Simulation summary

We ran DFT-r2SCAN on neutral v_O (next to 1 Mn, 1 Sb and 1 Sn) in MnSnSb2O8 (Cmmm, No. 65) (24-atom cell) (remark: not the ground state) and found that its average outward movement of the atoms coordinating the defect site is -0.012 Å and its maximum host-atom displacement is 0.170 Å.
When neutral v_Te (7-fold site) in K3SiTe3 (C2/m, No. 12) (28-atom cell) is calculated with DFT-HSE06, the average outward movement of the atoms coordinating the defect site is -0.327 Å and the maximum host-atom displacement is 0.348 Å.
When neutral v_Co (site 2 of 3) in Mn6Co5Pt (Immm, No. 71) (24-atom cell) is calculated with DFT-PBEsol, the average outward movement of the atoms coordinating the defect site is -0.081 Å and the maximum host-atom displacement is 0.094 Å.
We ran DFT-r2SCAN on neutral v_N (next to 3 Ge and 1 Hf) in HfGe5N8 (R-3m, No. 166) (28-atom cell) and found that its average outward movement of the atoms coordinating the defect site is -0.029 Å and its maximum host-atom displacement is 0.234 Å.
When a neutral P vacancy (site 2 of 4) in Ga6P4AsSb (Pm) (24-atom cell) is calculated with DFT-r2SCAN, the average outward movement of the atoms coordinating the defect site is -0.137 Å and the maximum host-atom displacement is 0.539 Å.
We ran DFT-r2SCAN on neutral v_Ag (5-fold site) in La2Ag3InAl4 (P-4m2, No. 115) (30-atom cell) and found that its average outward movement of the atoms coordinating the defect site is -0.554 Å and its maximum host-atom displacement is 2.029 Å.
When neutral v_Nb in Ta2NbIr (P4_2/mmc, No. 131) (32-atom cell) is calculated with DFT-r2SCAN, the average outward movement of the atoms coordinating the defect site is -0.030 Å and the maximum host-atom displacement is 0.158 Å.
We ran DFT-r2SCAN on neutral Va_Zn (4-fold site) in ZnV2O4 (R3m, No. 160) (28-atom cell) and found that its average outward movement of the atoms coordinating the defect site is 0.092 Å and its maximum host-atom displacement is 0.200 Å.
We ran r2SCAN+D3(BJ) on neutral v_B in NbBSe (R-3m, No. 166) (24-atom cell) and found that its average outward movement of the atoms coordinating the defect site is 0.035 Å and its maximum host-atom displacement is 0.071 Å.
When neutral v_Fe (site 3 of 3) in Fe2Ge3 (P-4c2, No. 116) (40-atom cell) is calculated with DFT-r2SCAN, the average outward movement of the atoms coordinating the defect site is -0.064 Å and the maximum host-atom displacement is 0.117 Å.
We ran DFT-r2SCAN on a neutral Al vacancy (site 1 of 2) in La3Al4Si6 (P-3m1) (52-atom cell) and found that its average outward movement of the atoms coordinating the defect site is -0.024 Å and its maximum host-atom displacement is 0.136 Å.
When neutral Ag_Sn (site 1 of 3) in Sr2Ir3AgSn4 (P-4m2, No. 115) (30-atom cell) is calculated with DFT-r2SCAN, the average outward movement of the atoms coordinating the defect site is 0.063 Å and the maximum host-atom displacement is 0.078 Å.